Computed values

Formula, Space group, Case, Theory, Average volume per atom [Å³/atom]
orthorhombic InAl2PAs2, #44, pressure: 1 GPa, GFN1-xTB (tight binding), 22.5